DFT results

hybrid DFT (HSE06) predicts that the tungsten molybdenum silicide W2MoSi6 [C222] (-0.5% uniaxial strain parallel to [001]) (remark: doubtful: it includes the strain energy of another functional's geometry) has a strain energy of -0.533 meV per atom.
DFT (PBEsol) predicts that the scandium thallium sulfide ScTlS2 [P63/mmc] ((10-10)-plane biaxial strain: -1%) has a strain energy of 1.648 meV per atom and an average in-plane stress (tensile positive) of -1.206 GPa.
PET-OMat-S (machine-learned potential) predicts that Ru3Ir2Co intermetallic [C2/m] ((100)-plane biaxial strain: -0.5%) has a strain energy of 1.227 meV per atom and an average in-plane stress (tensile positive) of -2.969 GPa.
PET-OMAD-S (machine-learned potential) gives Tc2Al intermetallic [I4/mmm] (-1.5% uniaxial strain parallel to [001]) a strain energy of 1.086 meV per atom and a uniaxial stress (tension positive) of -1.741 GPa.
DFT (PBE) predicts that ZnTe (zinc telluride) [F-43m] ((001) biaxial strain, ε∥ = +3%, ε⊥ = 0) has a strain energy of 15.22 meV per atom and an average in-plane stress (tensile positive) of 2.561 GPa.
PET-OMat-S (machine-learned potential) predicts that 3C-silicon carbide ((111)-plane biaxial strain: +2%) has a strain energy of 14.00 meV per atom and an average in-plane stress (tensile positive) of 10.23 GPa.
MACE-MPA-0 (machine-learned potential) predicts that ZnS (zinc sulphide) [P3m1] ((0001)-plane biaxial strain: -1.2%) has a strain energy of 2.776 meV per atom and an average in-plane stress (tensile positive) of -1.866 GPa.
rev-vdW-DF2 gives rock salt lead(II) selenide (+3% uniaxial strain parallel to [110]) a strain energy of 4.290 meV per atom and a uniaxial stress (tension positive) of 1.588 GPa.
DFT (PBEsol) gives Ge3Si3N8 [R3] (under +3% shear between [0001] and [11-20]) a strain energy of 3.091 meV per atom and a shear stress of 3.159 GPa.
PET-OMat-S (machine-learned potential) predicts that CoAgAl2 intermetallic [P4/mmm] ((001) biaxial strain, ε∥ = -3%, ε⊥ = 0) has a strain energy of 24.50 meV per atom and an average in-plane stress (tensile positive) of -9.942 GPa.
DFT (PBEsol) predicts that WMoO6 [Fm-3m] (+2.4% biaxial strain in the (001) plane) has a strain energy of 24.74 meV per atom and an average in-plane stress (tensile positive) of 12.64 GPa.
MACE-MPA-0+D3(BJ) (machine-learned potential) predicts that brookite titania [Pbca] ((010)-plane biaxial strain: +0.8%) has a strain energy of 1.114 meV per atom and an average in-plane stress (tensile positive) of 2.033 GPa.
GFN1-xTB (tight binding) predicts that 2H-WSe2 [P63/mmc] (-3% uniaxial strain along [0001]) has a strain energy of 4.856 meV per atom and a uniaxial stress (tension positive) of -3.032 GPa.
Tersoff (force field) predicts that beta-quartz silicon dioxide ((10-10)-plane biaxial strain: +1.2%) has a strain energy of 1.938 meV per atom and an average in-plane stress (tensile positive) of 1.813 GPa.
PET-MAD-S 1.6 (machine-learned potential) gives Ni3AgIn6 intermetallic [P3m1] ((11-20)-plane biaxial strain: -2.4%) a strain energy of 11.45 meV per atom and an average in-plane stress (tensile positive) of -4.359 GPa.
PET-MAD-S 1.6 (machine-learned potential) gives MoGeSi [Cmcm] ((010) biaxial strain, ε∥ = +2%, ε⊥ = 0) a strain energy of 15.76 meV per atom and an average in-plane stress (tensile positive) of 8.681 GPa.
DFT (r2SCAN) predicts that Cd3MgZn2O6 [P31m] (+0.5% uniaxial strain along [11-20]) has a strain energy of 0.091 meV per atom and a uniaxial stress (tension positive) of 0.397 GPa.
PBE+D3(BJ) predicts that the indium gallium arsenide InGa5As6 [P3m1] (-1% uniaxial strain parallel to [0001]) has a strain energy of 0.934 meV per atom and a uniaxial stress (tension positive) of -1.238 GPa.
PET-OMat-S (machine-learned potential) predicts that the hafnium zirconium titanium nitride HfZrTi2N2 [P21] ((010)-plane biaxial strain: -3.6%) has a strain energy of 19.86 meV per atom and an average in-plane stress (tensile positive) of -4.518 GPa.
DFT (PBEsol) gives a sheet of Ba3SnO4 (+2% uniaxial strain along a shortest lattice vector) a strain energy of 1.213 meV per atom and a uniaxial membrane stress (negative in compression) of 0.524 N/m.
DFT (PBEsol) predicts that the barium strontium hafnium oxide BaSrHf2O6 [P4/mmm] ((001)-plane biaxial strain: -1%) has a strain energy of 3.895 meV per atom and an average in-plane stress (tensile positive) of -4.239 GPa.
DFT (PBE) gives Mg4SeTe3 [Cm] ((001) biaxial strain, ε∥ = +3%, ε⊥ = 0) a strain energy of 13.08 meV per atom and an average in-plane stress (tensile positive) of 2.158 GPa.
DFT-LDA gives Sc2InN3 [Immm] (-2% uniaxial strain along [010]) (remark: doubtful: it includes the strain energy of another functional's geometry) a strain energy of -2.757 meV per atom.
DFT (PBEsol) predicts that calcite-type zinc carbonate (-1.2% uniaxial strain parallel to [0001]) has a strain energy of 0.635 meV per atom and a uniaxial stress (tension positive) of -1.456 GPa.